DFT results

cubic Ba2MnTeO6 (Fm-3m), +1.5% biaxial strain in the (001) plane, other dimensions held by DFT (r2SCAN) (remark: not the ground state) => magnetic moment per atom 0.5 Bohr magnetons per atom
orthorhombic ordered In0.25Ga0.5Al0.25Sb (Pmm2) by DFT (PBEsol) => bulk modulus B0 50 GPa